Within rev-vdW-DF2, a two-dimensional (2D) nanosheet of Bi1 Ge1 Sb1 Te4 (P2/m) (1L) (remark: doubtful) is found to have an energy of cleavage of 0.3 J/m^2.

Within PBE+D3(BJ), a two-dimensional (2D) nanosheet of Se4 Sn1 Ta1 (P2/m) (4 ML) is found to have an energy of cleavage of 0.5 J/m^2.

A two-dimensional (2D) nanosheet of B1 P1 (P-6m2) (1L) was studied in rev-vdW-DF2, where its energy of cleavage equals 0.3 J/m^2.

Within PBE+D3(BJ), a sheet of InBiPCl (R3m) (1 layer) is found to have an energy of cleavage of 0.6 J/m^2.

Within r²SCAN+rVV10, a sheet of 2H-MoTe2 (P63/mmc) (1 layer) is found to have an energy of cleavage of 0.4 J/m^2.

Within PBE+D3(BJ), a sheet of Janus SnSSe (P3m1) (2 layers) is found to have an energy of cleavage of 0.4 J/m^2.

A two-dimensional (2D) nanosheet of In1 Se1 (R3m) (2 ML) was studied in optB88-vdW, where its energy of cleavage equals 0.3 J/m^2.

Within PBE+D3(BJ), a two-dimensional (2D) nanosheet of Al1 Cl3 (C2/m) (3 ML) is found to have an energy of cleavage of 0.2 J/m^2.

Within DFT-LDA, a two-dimensional (2D) nanosheet of ordered SnS<sub>1.5</sub>Se<sub>0.5</sub> (C2/m) (2 ML) is found to have an energy of cleavage of 0.2 J/m^2.

Within PBE+D3(BJ), a two-dimensional (2D) nanosheet of S2 Se2 Sn1 Zr1 (Pm) (2 ML) is found to have an energy of cleavage of 0.4 J/m^2.

A two-dimensional (2D) nanosheet of ordered Sn<sub>0.5</sub>Ge<sub>0.5</sub>S (Pmc2<sub>1</sub>) (2 ML) was studied in rev-vdW-DF2, where its energy of cleavage equals 0.6 J/m^2.

A two-dimensional (2D) nanosheet of Mo1 Nb1 Re1 S6 (Cm) (1L) was studied in PBE+D3(BJ), where its energy of cleavage equals 0.5 J/m^2.